First-principles data

Within rVV10, a sheet of Bi2OS2 (C2/m) (1 layer) (remark: doubtful) is found to have a hole mass (harmonic mean over directions) of 0.982 m_e.

Within r2SCAN, CsTaCl6 (C2/m) (remark: doubtful) is found to have a hole mass (harmonic mean over directions) of 3.395 m_e.

Within PBEsol, Na$_2$PtTe$_2$ (Cmc2$_1$) is found to have a hole mass (harmonic mean over directions) of 0.884 m_e, a shear modulus (Hill average) of 8.93 GPa, a Young's modulus (Hill average) of 24.08 GPa, a Poisson's ratio (Hill average) of 0.348 and a longitudinal speed of sound in a polycrystal of 2.497 km/s.

A sheet of SiBiTe3 (R-3) (2 layers) was studied in r2SCAN+D3(BJ), where its hole mass (harmonic mean over directions) equals 0.646 m_e.

Ba$_2$Li$_3$N$_4$Nb (C2/c) was studied in LAK (remark: doubtful), where its hole mass (harmonic mean over directions) equals 1.927 m_e.

Within rev-vdW-DF2, a sheet of tin(IV) oxide (P$\bar{3}$m1) (layer number N = 1) (remark: doubtful) is found to have a hole mass (harmonic mean over directions) of 3.606 m_e.

Within TASK, Fr$_2$I$_6$Th (P$\bar{3}$m1) (remark: doubtful) is found to have a hole mass (harmonic mean over directions) of 1.409 m_e.

Au$_3$O$_6$Tl (C2/m) was studied in LDA, where its hole mass (harmonic mean over directions) equals 1.244 m_e.

Within HLE16, HBiSe2O6 (Cmc21) is found to have a hole mass (harmonic mean over directions) of 2.649 m_e.

Cd$_4$SSe$_4$Zn (I$\bar{4}$) was studied in PBEsol, where its hole mass (harmonic mean over directions) equals 0.173 m_e, its median energy of the optical transitions equals 4.713 eV and its energy of mixing from ZnCd4Se5 and ZnCd4S5 in the I-4 structure equals 2.524 meV/atom.

Within PBEsol, SnSiO4 (C2221) (remark: doubtful) is found to have a hole mass (harmonic mean over directions) of 3.866 m_e.

F$_6$Na$_2$Te (P312) was studied in TASK (remark: doubtful), where its hole mass (harmonic mean over directions) equals 4.478 m_e.